Within r²SCAN, bismuth(III) arsenate (BiAsO4) (space group I41/a, no. 88) is found to have an E_f of -1.42 eV/atom. As measured, BiAsO4 (phase not stated) has a formation enthalpy of -795.21 kJ/mol (298.15 K).
The (001) surface of Gd2RuPd (space group P4/mmm) was studied in PET-MAD (on structures that it relaxed, not DFT), where its N2 dissociation barrier starting from the gas-phase molecule, with energies and relaxed structures from a machine-learned interatomic potential equals 0.41 eV and its activation energy for N2* dissociation (ML potential energies and geometries) equals 1.53 eV.
Within r2SCAN+rVV10, NiAs-type magnesium telluride is found to have a mass density of 4.85 g/cm^3, a decomposition energy (negative if stable) of 23 meV per atom and a cohesion energy of 3.17 eV/atom. Measurements on MgTe (hexagonal, P63mc) find a density of 3.86 g/cm³. Measurements on MgTe (phase not stated) find a cohesive energy of 132 kcal/mol (four-coordinate structure).
Within r²SCAN, NbYN2 (space group R-3m, no. 166) is found to have a volume per atom of 12.3 A^3/atom.
Within r²SCAN, Pd6Y2B (space group Fm-3m, no. 225) is found to have a net spin moment of 0.00 μB/atom.
Within r²SCAN, BeAcGe (space group I41md, no. 109) is found to have an E_f of -0.54 eV/atom.
a PtMgLi2(311) slab (space group Fm-3m, no. 225) was studied in PBE (remark: perhaps lowered by a distortion), where its surface energy per unit area equals 0.71 J m⁻².
a Pt5Si2(11-1) slab (space group C2/c, no. 15) was studied in r²SCAN, where its E_vac − E_F equals 5.28 eV.